Simulation summary

HfPbF₆ (No. 166)
functional: r2SCAN
density: 7.23 g/cm³
cohesive energy: 5.27 eV/atom

Cu₂SiS₃ (No. 36)
functional: HSE06
computed band gap: 2.50 eV
experimental value: Cu2SiS3 (phase not stated): band gap 2.56 eV

CaO₆ (No. 12)
functional: r2SCAN
formation energy: -0.73 eV per atom

K2SnAs2S6 (P-3)
functional: r2SCAN+rVV10
Debye mean of the sound speeds: 2.62 km/s
highest sound speed in any direction: 5.18 km/s
lowest sound speed in any direction: 1.92 km/s
acoustic impedance of a polycrystal: 13.9 MRayl
least lattice thermal conductivity at 300 K by Cahill's model: 0.56 W/(m K)

RuCsO₃ (No. 194)
functional: r2SCAN
formation energy: -1.28 eV per atom

PtBaS (No. 198)
functional: HSE06
computed band gap: 1.11 eV

T2-Nb₅SiB₂
functional: PBE
magnetic moment: 0.00 μB per atom

BaSb (No. 12)
functional: r2SCAN
density: 5.33 g/cm³
energy above competing phases: 55 meV/atom
cohesive energy: 3.47 eV/atom
states at Fermi level: 0.07 per eV per atom

phosphoryl nitride (No. 29)
functional: r2SCAN+D4
density: 2.90 g/cm³
energy above competing phases: 237 meV/atom

Ta₂SrK₂O₇ (No. 139)
functional: r2SCAN
magnetic moment: 0.00 μB per atom

Mn₇SiO₁₂ (No. 137)
functional: r2SCAN+U
formation energy: -2.20 eV per atom
experimental value: Mn7SiO12 (braunite, I41/acd): formation enthalpy -4260 kJ/mol (298.15 K)

Bi₂TlO₆ (No. 136)
functional: r2SCAN
magnetic moment: 0.00 μB per atom

LaSrO₂I (No. 63)
functional: PBE
magnetic moment: 0.00 μB per atom

FeCsSe₂ (No. 71)
functional: PBE
formation energy: -0.79 eV per atom

PbSnO2 (Pmma)
functional: r2SCAN+rVV10
density: 7.93 g/cm³
energy above competing phases: 99 meV/atom
cohesive energy: 4.43 eV/atom

SnBi₄Te₇ (No. 164)
functional: optB86b-vdW
magnetic moment: 0.00 μB per atom

Be₃Re₂B (No. 194)
functional: r2SCAN
computed band gap: 0.00 eV

YLaGe₃ (No. 63)
functional: r2SCAN
volume: 23.5 Å³ per atom

NiSc₂B₆ (No. 65)
functional: PBE
density: 4.26 g/cm³
energy above competing phases: 23 meV/atom
cohesive energy: 6.25 eV/atom
states at Fermi level: 0.37 per eV per atom

Pd₉Fe₃Li₈ (No. 166)
functional: r2SCAN
volume: 13.6 Å³ per atom

V₃LiO₄ (No. 139)
functional: r2SCAN
volume: 9.1 Å³ per atom

alpha-LiSiON
functional: G₀W₀@r2SCAN
least direct gap by G0W0 from r2SCAN: 8.33 eV
excess of the least direct gap over the band gap by G0W0 from r2SCAN: 0.00 eV

AlRu₂Np (No. 225)
functional: r2SCAN
shear modulus: 61.3 GPa
Young's modulus: 166 GPa

CsBi2 (P63/mmc)
functional: PBE
magnetic moment: 0.00 μB per atom